Computed values

With transition-state theory on optB88-vdW//r2SCAN+rVV10, we obtain for the reaction HfCp(NMe2)3 → C11H22HfN3* + H* (by C-H scission; HfCp(NMe2)3 = (cyclopentadienyl)tris(dimethylamido)hafnium) at a full inhibitor layer of isopropanol (bound by iPrOH → C3H7O* + ½ H2; 3.4 per nm²) on Cu (111), bare (1.48 nm² surface unit cell, gas-phase pressure of 10 Pa) (remark: not checked against measurements; a product has no bond to the surface, and might desorb; assumes that the H is carried off; the inhibitors move aside, over an unknown barrier; with estimated vibrations) a log10(r_net / s⁻¹) per site at 150 °C, competing reactions neglected of -6.4, a log10(r_net / s⁻¹) per site at 250 °C, competing reactions neglected of -5.7 and a log10(r_net / s⁻¹) per site at 350 °C, competing reactions neglected of -5.2.
Calculations on HfCl4 adsorbed on a full inhibitor layer of aniline (bound by aniline → C6H6N* + ½ H2; 3.3 per nm²), less one molecule per cell, on Ru (101̄0), bare (0.92 nm² surface unit cell, gas-phase pressure of 10 Pa) with transition-state theory on r2SCAN+rVV10 (remark: not checked against measurements; r2SCAN+rVV10's magnetism here may be an artefact; with estimated vibrations) yield a log10 θeq of the intact molecule at 250 °C, neglecting reactions of 0.0.
Calculations on the reaction [C2H6N]* + RuCpEt(CO)2 → [C2H6N]Ru(C5H5)Et(CO)* + CO (RuCpEt(CO)2 = dicarbonyl(cyclopentadienyl)(ethyl)ruthenium) at a full inhibitor layer of bis(dimethylamino)dimethylsilane (bound by SiMe2(NMe2)2 → SiC4H12N* + C2H6N*; 1.1 per nm²) on clean TiN (100) facet (1.78 nm² periodic slab model) with optB88-vdW//r2SCAN+rVV10 (remark: not checked against measurements; an unconfirmed saddle; its electronic state is in doubt) yield a TS energy relative to separated reactants of 1.50 eV and an activation barrier from the adsorbed state of 2.45 eV.
Calculations on the reaction MoOCl3* + H2 → MoHCl3(OH)* on Cu₂O(100) with 5.6 bridging OH/nm² standing in for copper's native oxide, carrying the product of the reaction O-H* + MoOCl₄ → O-MoOCl₃* + HCl (1.43 nm² periodic slab model) with r2SCAN+rVV10 (remark: the precursor's own reaction is doubtful) yield a net Bader charge of the reacting Mo atom at the TS of 2.23 e and a net Bader charge of the reacting O atom at the TS of -0.89 e.